Calculated properties

| formula | symmetry | case | functional | remark | result | experiment |
|---|---|---|---|---|---|---|
| SrCaS2 | R-3m | - | r2SCAN | - | calculated band gap 2.83 eV | - |
| monoclinic HfVSi2O7 | No. 5 | 3 GPa | PBEsol+DMFT | - | calculated band gap 3.07 eV | - |
| hexagonal BaCd2 | No. 191 | - | LDA | without LO-TO splitting | highest zone-center phonon 130 cm-1 | - |
| monoclinic Mg4Pt3AuGa2 | No. 5 | (001) plane strained biaxially by +3% | optB86b-vdW | - | density of states within about 0.2 eV of the Fermi level 0.307 states/eV per atom | - |
| face-centered cubic palladium | - | - | r2SCAN | - | resistivity at 300 K 9.5 μΩ cm | resistivity 10.73 μΩ cm (polycrystal, 298 K) |
| tetragonal Ba2IrO4 | No. 139 | (110) plane strained biaxially by -1% | PET-MAD-S 1.6 (machine-learned potential) | - | energy relative to the unstrained cell 1.886 meV/atom; mean in-plane stress, positive in tension -2.077 GPa | - |
| tetragonal CdSb2 | No. 98 | (110) plane strained biaxially by +0.75% | MS2 | - | density of states within about 0.2 eV of the Fermi level 0.086 states/eV per atom | - |
| B11 TiAu | P4/nmm | - | PBEsol | - | bulk modulus 162 GPa | - |